Computed values

Q: What does r²SCAN give for FeVO4 [Pnc2]?
A: The net magnetization is 0.00 Bohr magnetons per atom.

Task: estimate the r²SCAN+U result for triclinic NbReO6 [P1].
Answer: average volume per atom 14.0 Å³ per atom

Task: estimate the HSE06 result for trigonal BaCa2Sb2 [P-3m1].
Answer: computed smallest direct band-gap energy Eg,dir 2.16 eV

Q: What does r²SCAN+rVV10 give for orthorhombic InCrO3 [Pnma]?
A: The mass density is 6.86 g/cm³, the signed distance to the hull of all other phases (positive above) is 32 meV per atom and the cohesive energy per atom is 5.16 eV per atom.

Q: What does r²SCAN give for triclinic RbIn2SbO6 [P1]?
A: The average volume per atom is 18.2 Å³ per atom.

Q: What does r²SCAN+rVV10 give for zinc-blende InAs?
A: The mass density is 5.60 g/cm³, the signed distance to the hull of all other phases (positive above) is -274 meV per atom and the cohesive energy per atom is 3.21 eV per atom.
Experiment gives InAs (F-43m) a density of 5.668 g/cm³ (sphalerite, 300 K, X-ray density) and a cohesive energy of 130 kcal/mol.

Q: What does HSE06 give for monoclinic CuCd(OH)4 [P21]?
A: The computed smallest direct band-gap energy Eg,dir is 3.72 eV.

Q: What does r²SCAN+rVV10 give for orthorhombic TaPO2N2 [Fdd2]?
A: The net magnetization is 0.00 Bohr magnetons per atom.

Q: What does r²SCANh give for chalcopyrite MgSiN2?
A: The average volume per atom is 10.5 Å³ per atom.

Task: estimate the GGA-PBE result for Nb3Ni8Al5 [Pm-3m].
Answer: average volume per atom 13.2 Å³ per atom

Task: estimate the r²SCAN result for tetragonal AgNbF6 [P42/mcm].
Answer: net magnetization 0.00 Bohr magnetons per atom

Task: estimate the GGA-PBE result for tetragonal Ga2SiSe [I-42d].
Answer: formation enthalpy -0.25 eV per atom

Task: estimate the r²SCAN result for monoclinic Cr2O5 [C2/c].
Answer: largest atomic magnetic moment 1.04 μ_B, magnetization 0.35 T, abs(P(EF)) 100 % and energy advantage of parallel spin alignment over the best alternative arrangement 32.5 meV per magnetic atom

Q: What does r²SCAN give for Ca8Au3 [R-3m]?
A: The average volume per atom is 36.0 Å³ per atom.

Q: What does HSE06 give for monoclinic KCu3Te2 [C2/m]?
A: The computed smallest direct band-gap energy Eg,dir is 1.14 eV.

Task: estimate the r²SCAN result for orthorhombic NiS2 [Pnnm].
Answer: largest atomic magnetic moment 1.28 μ_B, magnetization 0.00 T and energy advantage of parallel spin alignment over the best alternative arrangement -133 meV per magnetic atom
In the lab, NiS2 (Pa-3) shows an ordered moment of 1.17 μB (for Ni).